First-principles data

Within r²SCAN+U, CsCuVF$_6$ (space group C2/c) is found to have a volumetric mass density of 4.27 g/cm^3 and a signed distance to the hull of all other phases (positive above) of -15 meV per atom.
NaEuYF$_6$ (space group P3) was studied in r²SCAN, where its volumetric mass density equals 5.35 g/cm^3, its signed distance to the hull of all other phases (positive above) equals -3 meV per atom and its crystal binding energy relative to isolated atoms equals 5.45 eV atom⁻¹.
EuMg$_2$N$_2$ (space group P$\bar{3}$m1) was studied in PBE, where its volumetric mass density equals 5.37 g/cm^3, its crystal binding energy relative to isolated atoms equals 3.84 eV atom⁻¹ and its density of states at the Fermi level equals 0.35 per eV per atom.
tungsten oxytrichloride (space group P4$_2$/n) was studied in r²SCAN+rVV10, where its volumetric mass density equals 4.69 g/cm^3, its signed distance to the hull of all other phases (positive above) equals -15 meV per atom and its crystal binding energy relative to isolated atoms equals 4.52 eV atom⁻¹.
Within r²SCAN, SmMgZn2 (space group Fm-3m) is found to have a volumetric mass density of 6.27 g/cm^3, a signed distance to the hull of all other phases (positive above) of -55 meV per atom and a density of states at the Fermi level of 0.35 per eV per atom.
Within r²SCAN, SrOsSi (space group P4/nmm) is found to have a volumetric mass density of 6.74 g/cm^3, a crystal binding energy relative to isolated atoms of 5.33 eV atom⁻¹ and a density of states at the Fermi level of 0.31 per eV per atom.
Within r²SCAN+rVV10, OsPtSn2Ta2 (space group I-42d, #122) is found to have a volumetric mass density of 13.71 g/cm^3, a signed distance to the hull of all other phases (positive above) of -21 meV per atom and a crystal binding energy relative to isolated atoms of 6.82 eV atom⁻¹.
Within PBE, Rb$_3$Ta$_3$O$_6$(BO$_3$)$_2$ (space group P$\bar{6}$2m) is found to have a volumetric mass density of 6.13 g/cm^3 and a crystal binding energy relative to isolated atoms of 6.44 eV atom⁻¹.